[HSE] BaPdAgGa (R3m): lowest optical phonon at the zone centre (negative if imaginary) = 52.66 cm⁻¹
[GGA-PBEsol] LaAuCdSb2 (P3m1): lowest optical phonon at the zone centre (negative if imaginary) = 51.09 cm⁻¹
[MACE-MPA-0 (machine-learned potential)] PtNi2Ga (I-4m2): lowest optical phonon at the zone centre (negative if imaginary) = 113.3 cm⁻¹
[HSE06+D3(BJ)] CS2 (R-3c), at 4 GPa: lowest optical phonon at the zone centre (negative if imaginary) = 28.77 cm⁻¹
[HSEsol+SOC] LiCu3TiTe4 (P-43m), +4.5% equibiaxial strain in (111), other strain components zero: lowest optical phonon at the zone centre (negative if imaginary) = 59.48 cm⁻¹
[r²SCAN] Ga2Al2P3Sb (C2): lowest optical phonon at the zone centre (negative if imaginary) = 97.68 cm⁻¹
[GGA-PBEsol] In2Ga2AsP3 (R3m), pressure: 1 GPa: lowest optical phonon at the zone centre (negative if imaginary) = 39.40 cm⁻¹
[MACE-MPA-0 (machine-learned potential)] Nb4Ta4SiGe3 (Amm2): lowest optical phonon at the zone centre (negative if imaginary) = -43.16 cm⁻¹
[rVV10] Hf2GeS4Se2 (Cm), -1.5% uniaxial strain along [010], other dimensions held: lowest optical phonon at the zone centre (negative if imaginary) = -45.95 cm⁻¹
[r2SCAN+rVV10] Ti3S4Te2 (P-3m1): lowest optical phonon at the zone centre (negative if imaginary) = 22.68 cm⁻¹
[rVV10] SbPO2F6 (P-1): lowest optical phonon at the zone centre (negative if imaginary) = 36.31 cm⁻¹
[PET-MAD-S 1.6 (machine-learned potential)] Ta5W (C2/m): lowest optical phonon at the zone centre (negative if imaginary) = 90.24 cm⁻¹
[PET-OMat-S (machine-learned potential)] YZnAs (P-6m2): lowest optical phonon at the zone centre (negative if imaginary) = -42.62 cm⁻¹
[HSE] LaCuAl2Ga (I4mm), +3% equibiaxial strain in (001), other strain components zero: lowest optical phonon at the zone centre (negative if imaginary) = 95.26 cm⁻¹
[r²SCAN] Ca3PBr3 (Pm-3m), uniaxially strained by -0.5% along [001]: lowest optical phonon at the zone centre (negative if imaginary) = 43.76 cm⁻¹, mean electronic relative permittivity = 4.466, long-wavelength refractive index (mean over directions) = 2.113
[WC] ZnSiN2 (I-42d): lowest optical phonon at the zone centre (negative if imaginary) = 194.4 cm⁻¹
[GGA-PBEsol] K2TlVSe4 (I-42m), pressure: 1 GPa: lowest optical phonon at the zone centre (negative if imaginary) = 43.61 cm⁻¹
[GGA-PBEsol] CaZr2TeO8 (Cmmm), +3% biaxial strain in the (001) plane: lowest optical phonon at the zone centre (negative if imaginary) = 96.13 cm⁻¹
[r²SCAN] Y10PN (P2/m), (001) plane strained biaxially by +1%: lowest optical phonon at the zone centre (negative if imaginary) = 31.98 cm⁻¹
[MACE-MPA-0 (machine-learned potential)] CsRbIn2O2 (Cm): lowest optical phonon at the zone centre (negative if imaginary) = 46.44 cm⁻¹
[EAM (force field)] 2H-Ag, under +1.5% shear between [11-20] and [0001]: lowest optical phonon at the zone centre (negative if imaginary) = 77.89 cm⁻¹
[PET-MAD-S 1.6+D3(BJ) (machine-learned potential)] Cs3Sc2AlSb3H3 (R3): lowest optical phonon at the zone centre (negative if imaginary) = 55.45 cm⁻¹
[r²SCAN] Y4AgZn (P4/mmm): lowest optical phonon at the zone centre (negative if imaginary) = 55.80 cm⁻¹
[r2SCAN+rVV10] NbSn3S8 (P-3m1): lowest optical phonon at the zone centre (negative if imaginary) = -73.70 cm⁻¹